Calculated properties

Crystal, Symmetry, Case, Functional, Remark, Formation energy ΔEf with the Fermi level at the center of the bandgap [eV]
Rb2CuTaSe4, Fddd, "Co on Ta's site, in the growth that favours it most", r2SCAN+rVV10 with HSE06 band edges, further charges may be stable, 0.98
MgHg3Se4, P-43m, "Mg vacancy, in the growth that favours it most", r2SCAN+rVV10 with HSE06 band edges, further charges may be stable, 1.38
In3AsSe6, "P-1, triclinic", "As-on-In antisite defect (As_{In}), Wyckoff 2i, x = 0.35, y = 0.64, z = 0.64, growth conditions giving the defect its lowest formation energy", r2SCAN+rVV10 with HSE06 band edges, -, 0.17
Mg2HgCdSe4, "I-42m, tetragonal", "Hg monovacancy (V_{Hg}), at the chemical potential limit most favorable to the defect", r2SCAN+rVV10 with HSE06 band edges, -, 1.93